Within a learned potential (on structures that it relaxed and DFT didn't), MnSn2O5 (No. 63) (ion: Cu, by: interstitial, directions: 1) is found to have a copper interstitial migration energy along the most favorable pathway (machine-learning potential) of 1.39 eV. Within r²SCAN+rVV10, K6Sc3Sb7Se18 (No. 162) (no spin) is found to have a calculated E_gap of 0.84 eV. ScNi (No. 63) was studied in r2SCAN, where its D_calc equals 5.28 g/cm^3, its energy above the convex hull of competing phases equals 27 meV/atom, its cohesive energy per atom equals 4.78 eV/atom and its total DOS at the Fermi energy equals 0.72 per eV per atom. SnV2Br6 (No. 149) was studied in r²SCAN+rVV10, where its weighted surface energy γ̄ (Wulff shape) equals 0.29 J m⁻², its fractional area of the dominant set of symmetry-equivalent faces on the Wulff polyhedron equals 58 %, its flatness of the Wulff construction equals 1, its elongation of the Wulff shape equals 1.91, its equilibrium morphology sphericity equals 0.88 and its E_f of a 5 nm nanoparticle equals -1.004 eV/atom. DyRu2Ge2 (I4/mmm) was studied in r2SCAN, where its D_calc equals 9.65 g/cm^3, its energy above the convex hull of competing phases equals -82 meV/atom and its total DOS at the Fermi energy equals 0.43 per eV per atom. Within r²SCAN+rVV10, Cs6SiTeF8 (110) (No. 225) (remark: the crystal distorts in a learned potential) is found to have a semilocal ionization energy of 2.07 eV and an electron affinity (semilocal DFT) of -1.00 eV. CaCdIn4Se4S4 (F-43m) was studied in r²SCAN+rVV10, where its D_calc equals 4.90 g/cm^3 and its cohesive energy per atom equals 3.55 eV/atom. Within r2SCAN, Ba7LaTa15TcO48 (No. 143) is found to have a bulk modulus B0 of 101 GPa. Mg4Zn3O7 (10-10) (No. 173) was studied in r2SCAN, where its surface energy equals 1.32 J m⁻². NaReO3 (No. 221) was studied in PBEsol, where its volume equals 11.3 Å³/atom. LiCu3 (0001) (No. 194) was studied in r2SCAN (remark: on the second side of (0001), C next to Cu, O to Cu and Li), where its dissociative adsorption barrier of gas-phase CO2 (r2SCAN) equals 0.11 eV, its kinetic barrier to dissociation of surface-bound CO2 with the r2SCAN meta-GGA equals 1.01 eV, its energy of the CO2 dissociation transition state with the r2SCAN functional equals 0.11 eV and its dissociative chemisorption energy of CO2 with fragments on neighbouring sites at the r²SCAN level equals -0.02 eV. Cu on Ga's site in Ga3AlN4 (I-42m) was studied in r²SCAN, against HSE06's band edges, where its donor level below the CBM equals 2.82 eV, its acceptor transition level relative to the valence band maximum equals 1.59 eV and its depth of the deepest copper defect level equals 1.59 eV. Within the study of adsorption in BEEF-vdW (on RPBE's structures), the (0001) surface of Hf4Ge2N3 (P-3m1) (slab: large) is found to have a σ_BEEF-vdW(ΔE_ads(H)) of 0.11 eV, a BEEF-vdW ensemble standard deviation of the OH adsorption energy of 0.15 eV and a Bayesian error estimate (BEEF-vdW) for the difference in hydrogen and OH adsorption energies of 0.10 eV. Co5Ni2Pt5 (No. 2) was studied in r2SCAN, where its D_calc equals 14.85 g/cm^3, its energy above the convex hull of competing phases equals 14 meV/atom, its cohesive energy per atom equals 5.23 eV/atom and its total DOS at the Fermi energy equals 0.66 per eV per atom. Within HSE06+D3, GaSBr (No. 160) is found to have a total magnetic moment per atom of 0.00 μ_B/atom. Within r2SCAN, NdAlO3 (No. 63) (remark: 4f moments left out) is found to have a total magnetic moment per atom of 0.00 μ_B/atom. Eu4Hf13N21 (No. 12) was studied in r2SCAN, where its enthalpy of formation equals -1.80 eV/atom. Within r²SCAN+rVV10, Rb2MgBr4 (No. 139) is found to have a D_calc of 3.66 g/cm^3, an energy above the convex hull of competing phases of 8 meV/atom and a cohesive energy per atom of 3.23 eV/atom. Within r2SCAN, SnNbO3F (No. 33) is found to have a total magnetic moment per atom of 0.00 μ_B/atom. Within r2SCAN, PdAuBi3 (P21/m) is found to have an enthalpy of formation of -0.08 eV/atom. LiPrO2 (P21/c) was studied in HSE06 (remark: 4f levels left out), where its calculated E_gap equals 4.94 eV. Within a search for hops corrected in HSE06 (with a learned potential, which alone relaxed some or all structures), Mg3WO6 (No. 206) (ion: Cu, by: interstitial, directions: 1) is found to have a HSE06 diffusion barrier for interstitial copper along the most favourable path of 0.63 eV. Within r2SCAN, IrSi2 (331) (No. 225) is found to have a surface energy of 1.39 J m⁻². Within HSE06, LiBaSr2Mg2CuP4 (No. 143) is found to have a volume of 23.1 Å³/atom. Na2GaTeO4F3 (No. 74) was studied in r2SCAN, where its modulus of rigidity equals 60 GPa and its elastic modulus (E) equals 152 GPa. Within r2SCAN, SrIr2P2 (No. 154) is found to have a modulus of rigidity of 59 GPa and an elastic modulus (E) of 155 GPa. Within HSE06 with spin-orbit coupling, Pb2O3 (No. 14) is found to have a difference between the direct and fundamental band gaps (HSE06+SOC) of 0.03 eV and a HSE06 energy gap without minus with spin-orbit interaction of 0.03 eV. Ba2WRe2O12 (No. 4) was studied in r2SCAN, where its enthalpy of formation equals -2.39 eV/atom. GaAl3Ge4As4O24 (No. 147) was studied in r²SCAN+rVV10, where its modulus of rigidity equals 137 GPa and its elastic modulus (E) equals 344 GPa. Pd20Te7 (11-20) (No. 148) was studied in r2SCAN, where its vacuum work function equals 4.63 eV. Within RPBE, tetragonal WSi2 (101) (slab: large) is found to have an Ead of C using RPBE of 2.50 eV, an Ead of O using RPBE of -0.63 eV and a ΔE_C* − ΔE_O* (RPBE) of 3.12 eV. Within r2SCAN, SbO(AsO4) (No. 92) is found to have an enthalpy of formation of -1.37 eV/atom.